With PET-OMat-S (machine-learned potential), we obtain for Ti2TaVSi4 [Pmmm] (+2.4% uniaxial strain along [100]) a volume of 14.7 Å³/atom.